Calculated properties

trigonal CdHgZnSe₃ (P3m1) / PET-MAD-S 1.6 (machine-learned potential) / volume per atom: 27.0 Å³ per atom
RbClF (I4/mmm) / SevenNet-l3i5 (machine-learned potential) / volume per atom: 26.2 Å³ per atom
tetragonal LaIr₅Al₂ (I4/mmm) / PET-OMat-S (machine-learned potential) / volume per atom: 15.9 Å³ per atom
L12 PtPd₃ (Pm-3m) / PET-OMAD-S (machine-learned potential) / volume per atom: 14.6 Å³ per atom